Computed values

## inverse trirutile Mn₂TeO₆ [P4₂/mnm, #136], ε_[110] = -2%, uniaxial
DFT-PBEsol results
average volume per atom: 10.4 Å^3/atom